Simulation summary

Q: What does rev-vdW-DF2 give for RuCl adsorbed on Al-terminated RuAl(100) precovered with 5.6 CH3 per nm² (1.07 nm² cell)?
A: The shortest interfacial Ru–Al bond, adsorbate Ru to surface Al is 2.48 Å, the minimum Ru(ads)-Ru(surf) bond distance is 2.95 Å, the shortest interfacial Cl–Al bond, adsorbate Cl to surface Al is 2.31 Å and the intramolecular Ru–Cl bond length of the adsorbed species is 2.63 Å.